{"compound": "(NH4)3Fe(PO3F)2F2", "space_group": "P21/m, no. 11", "method": "r²SCAN+U+rVV10", "remark": "has imaginary modes", "min. phonon freq. (imag. as negative) [1/cm]": -290, "phonon cut-off frequency ν_max [1/cm]": 3553, "highest longitudinal-optic mode frequency at the Brillouin zone centre [1/cm]": 3553}
{"compound": "Ta3O6N", "space_group": "Cm", "system": "holes", "method": "HSE06+SOC", "thermoelectric power at 600 K and a carrier density of 1e+18 cm⁻³ [μV/K]": 711, "thermoelectric power at 600 K and a carrier density of 1e+19 cm⁻³ [μV/K]": 513, "thermoelectric power at 600 K and a carrier density of 1e+20 cm⁻³ [μV/K]": 314, "thermoelectric power at 600 K and a carrier density of 1e+21 cm⁻³ [μV/K]": 113}
{"compound": "Ba3TiSn2O9", "space_group": "P-3m1", "system": "electrons", "method": "r²SCAN+SOC", "thermoelectric power at 300 K and a carrier density of 1e+18 cm⁻³ [μV/K]": -423, "thermoelectric power at 300 K and a carrier density of 1e+19 cm⁻³ [μV/K]": -235, "thermoelectric power at 300 K and a carrier density of 1e+20 cm⁻³ [μV/K]": -114, "thermoelectric power at 300 K and a carrier density of 1e+21 cm⁻³ [μV/K]": -121}
{"compound": "YAcO2Se", "space_group": "P4mm, no. 99", "system": "T = 600 K", "method": "DFT (r2SCAN)", "κ_lat [W/m-K]": 6.4, "kL (no isotope scattering) [W/m-K]": 6.4, "κ_lat (grain size 100 nm) [W/m-K]": 4.2, "lattice thermal diffusivity αL [mm²/s]": 3.6, "heat capacity at constant volume (Cv) [MJ/(m³ K)]": 1.76, "heat-capacity-weighted anharmonic phonon linewidth as a percentage of frequency": 3.0}
{"compound": "Cu3NbO4", "space_group": "I-42m", "method": "DFT (r2SCAN)", "theoretical band gap Eg [eV]": 0.00}
{"compound": "ScAlGe", "space_group": "Cmcm", "method": "DFT (r2SCAN)", "total e–ph coupling constant": 0.33, "partial λ of the lowest three phonon branches relative to λ_tot [%]": 27, "superconducting Tc [K]": 0.00, "superconducting Tc from anisotropic theory [K]": 0.11, "γ (with electron-phonon mass enhancement) [mJ/(K² mol of formula units)]": 3.0, "density of states at the Fermi level for both spins [per eV per atom]": 0.32}
{"compound": "chalcopyrite InAlAs2", "space_group": "I-42d", "system": "at 300 K", "method": "r²SCAN+rVV10", "median heat-carrier MFP [nm]": 380, "median phonon group velocity (heat-carrying modes) [km s⁻¹]": 2.4, "median lifetime of heat-carrying phonons [ps]": 120}
{"compound": "In2GeSe", "space_group": "I-42d, no. 122", "system": "electrons", "method": "r²SCAN+SOC", "remark": "The undoped crystal's own electrons and holes change the coefficient by 10 μV/K or more up to 10¹⁸ per cm³ at 600 K and up to 10¹⁸ at 900 K, and the second set's often at heavier doping and lower temperature too. Those values hang on the gap, and on giving electrons and holes the same relaxation time. r2SCAN usually makes a gap too narrow. HSE06 gives these bands a gap of 0.43 eV", "thermoelectric power at 300 K and a carrier density of 1e+18 cm⁻³ [μV/K]": -81, "thermoelectric power at 300 K and a carrier density of 1e+19 cm⁻³ [μV/K]": -34}